Formula & Case & Method & Remark & Quadrupole coupling C_Q of ⁶⁷Zn [MHz] \\
\hline
a-InGaZnO$_4$ (cooling rate 270 K/ps) & Zn atom (bonded to 4 O; 2.78 Å from the defect) at interstitial H (charge +1; as a hydroxyl; nearest metals Ga at 2.3 Å, Zn at 2.5 Å, Zn at 2.6 Å, Ga at 2.6 Å and Zn at 2.8 Å) & HSE06 on r2SCAN geometries & such values missed their lab check; a learned potential made the glass; includes a lasting rearrangement of the glass; the sign means little, as η is near 1 & 18.5 \\